At the r2SCAN+rVV10 level, RuCp2 adsorbed on bare β-Mo2N(001) (coverage 0.69 × 10¹⁴ cm⁻², molecular state) (remark: partly dissociated, with a bond stretched by over 18%; the surface is metastable, as it has a lower form; a bond of the surface opens) shows a largest change in C-C bond length on adsorption of 0.062 Å.

According to HSE06-D3(BJ)//r2SCAN+rVV10, the reaction OH* + BuSH → SBu* + H2O (BuSH = butanethiol) on methylated amorphous SiO2 with 2.8 Si-CH3/nm² and 1.4 OH/nm² (model of SiOCH) (1.45 nm² periodic slab model) (remark: not checked against measurements; one patch of a glass that a learned potential made; the slab may have a lower form) has an adsorbed-product state energy with respect to the isolated reactants of -0.13 eV, a reaction energy including product desorption, relative to the separated reactants of 0.13 eV and an E_des of the gaseous product of 0.26 eV.

According to CCSD(T)//ωB97X-D3(BJ), the gas-phase DEA reaction W(O)H2 + e⁻ → WH2 + O⁻ (remark: not checked against measurements; some of this molecule's thresholds have a large triples correction) has a reaction threshold energy from thermochemistry at 0 K of 6.28 eV.

According to r2SCAN with half a core hole, an O atom (neighbours Ga at 1.86 Å (which has 4 O), Ga at 1.86 Å (4 O), In at 2.17 Å (5 O)) in a-InGaZnO4 at a low density of 5.24 g/cm³ (pristine, quenched model 3, 1 eV broadening, energies calibrated against the measured ZnO peak) (remark: such values missed their lab check; a learned potential made the glass) has an O K-edge absorption onset at a cross section of 0.25 Mb of 532.06 eV, an O K-edge XAS centroid (528–548 eV) of 538.96 eV, an oxygen K-edge absorption peak energy (1st of 3 peaks) of 534.6 eV, a photon energy of O K-edge absorption peak 2 of 3 of 537.9 eV and an O K-edge XANES peak position (peak 3 of 3) of 541.7 eV.

According to HSE06 on r2SCAN+rVV10 geometries, phosphorus-doped 2H-WS2 (P63/mmc) at a doping concentration of 2.3×10²¹ cm⁻³ (6.25% of S sites) (neutral dopants periodically arranged in the layered bulk, cell fixed to the undoped r2SCAN+rVV10 one, spin-orbit interaction omitted) (remark: this method missed its lab check) has a calculated doping-induced change in the separation of the host-like conduction and valence band edges of -0.304 eV.

At the HSE06 (partly with r2SCAN force constants) + Boltzmann transport (3- and 4-phonon and isotope scattering) level, rock-salt magnesium oxide (remark: not checked against measurements) shows a lattice thermal conductivity κ_L at room temperature for a boundary mean free path of 20 nm of 19.8 W m-1 K-1, a lattice thermal conductivity κ_L at room temperature for a boundary mean free path of 100 nm of 33.2 W m-1 K-1 and a lattice thermal conductivity κ_L at room temperature for a boundary mean free path of 1000 nm of 45.5 W m-1 K-1.

According to optB88-vdW//rev-vdW-DF2, the reaction Mo(OH)Cl4* + H* → MoCl4* + H2O* on the Mo(321) surface (remark: the same calculation in rev-vdW-DF2 missed its lab check; only an estimate, as no saddle converged; the top lies below the separated reactants or products) has an E_act vs. separately adsorbed reactants of 0.52 eV.

At the RPBE ΔSCF on r2SCAN+rVV10 geometries level, a Co atom (bonded to 3 C and N, and to Si and Ni of the surface) of intact adsorbed Co(CO)3(NO) on bare (010) surface of NiSi (space group Pnma, b < a and b < c) (surface concentration Γ = 0.89 nm⁻²) (remark: its lab check passed, but had no case like this; the thin slab distorts; the surface is metastable, as it has a lower form; partly dissociated, with a bond stretched by over 18%; its calibration, in a metal, may not carry over; a bond of the surface opens; less sure for a transition metal in a compound) shows a Co 2p3/2 core-level binding energy relative to E_F (calibrated against one experimental peak) of 779.72 eV.